{"formula": "Ca3PdSn3Ge2", "sg": "P-62m", "xc": "DFT-r2SCAN", "V_zz at the Ge nucleus [×10²¹ V/m²]": -16.0, "quadrupole asymmetry parameter for germanium": 0.00, "magnitude of C_Q(Ge) [MHz]": 75.8, "position of the highest-frequency peak in the germanium NQR spectrum [MHz]": 12.6}
{"formula": "triclinic AuCH5SBr3", "sg": "P1", "xc": "r²SCAN+rVV10", "atomic volume [Å3/atom]": 16.6}
{"formula": "rhombohedral Mg2RhIrO6 (magnesium rhodium iridium oxide)", "sg": "R3", "xc": "DFT-HSE06", "magnitude of the largest Ir magnetic moment within atomic spheres [Bohr magnetons]": 0.86, "magnitude of the largest O magnetic moment within atomic spheres [Bohr magnetons]": 0.13, "magnitude of the largest Rh magnetic moment within atomic spheres [Bohr magnetons]": 0.11}
{"formula": "rhombohedral Mn2GaCr3O8 (manganese gallium chromium oxide)", "sg": "R-3m", "xc": "DFT-HSE06", "computed smallest direct band-gap energy E_g,dir [eV]": 3.94}